* SnGeS2 [Cm]: HSE06@PBE (remark: doubtful: the step to a band edge, which was taken from another method's bands, may not hold here) calculated bandgap energy 0.00 eV